First-principles data

Q: What does PBEsol give for SrMgCr2O8 [I-4m2]?
A: The CBM effective mass is 1.43 m₀.

Task: estimate the PBEsol result for ordered In$_{0.2}$Ga$_{0.8}$P$_{0.4}$As$_{0.6}$ [Imm2, #44] (-3% equibiaxial strain in (001)).
Answer: CBM effective mass 0.05 m₀

Task: estimate the optB88-vdW result for NaSbO$_{3}$ (sodium antimonate) [Cmcm, #63] (+2% [010] uniaxial strain, lateral dimensions fixed).
Answer: CBM effective mass 0.47 m₀

Task: estimate the PBEsol result for ScYLi$_{2}$Te$_{4}$ [P2/m, #10] (remark: doubtful).
Answer: CBM effective mass 0.42 m₀

Q: What does GLLB-SC give for CdTe (cadmium telluride) [P4$_{2}$/mnm, #136] (shear strain of +2.25% between the [001] and [110] directions)?
A: The CBM effective mass is 0.10 m₀.
As measured, unstrained CdTe (F-43m) has an electron mass of 0.11 m_e (density-of-states).

Task: estimate the mBJ result for AlBNP [C2/m] (at 15 GPa).
Answer: CBM effective mass 0.57 m₀

Task: estimate the LDA result for SrB$_{2}$O$_{3}$F$_{2}$ [P31m, #157].
Answer: CBM effective mass 0.51 m₀

Task: estimate the non-SCC DFTB+LJ (tight binding) result for C24H16 [P21] (at 8 GPa).
Answer: CBM effective mass 5.10 m₀

Q: What does PBEsol give for post-aragonite calcium carbonate (under 6 GPa pressure) (remark: doubtful)?
A: The CBM effective mass is 1.72 m₀.

Task: estimate the HSE06 result for PbZrO$_{3}$ (lead zirconate) [Amm2, #38] (shear strain of +3% between the [100] and [010] directions).
Answer: CBM effective mass 0.35 m₀

Task: estimate the GLLB-SC result for WOBr$_{4}$ (tungsten oxytetrabromide) [I4, #79] ((001)-plane biaxial strain: -2.25%, cell clamped out of plane).
Answer: CBM effective mass 1.06 m₀

Task: estimate the PBEsol result for PtNa$_{2}$C$_{6}$N$_{6}$ [P$\bar{3}$1m, #162].
Answer: CBM effective mass 3.02 m₀

Task: estimate the LDA result for ZrSr$_{2}$O$_{2}$Se$_{2}$ [I4/mmm, #139] (remark: doubtful).
Answer: CBM effective mass 0.49 m₀

Q: What does PBEsol give for cubic perovskite barium titanate?
A: The CBM effective mass is 0.56 m₀.
When BaTiO3 (P4mm) is measured, the electron mass is 6.5 m_e.

Task: estimate the r2SCAN result for Ge$_{2}$HfSiO$_{8}$ [Pmmm, #47].
Answer: CBM effective mass 0.38 m₀

Q: What does PBEsol give for SrCaHf2O6 [I-42m]?
A: The CBM effective mass is 0.83 m₀.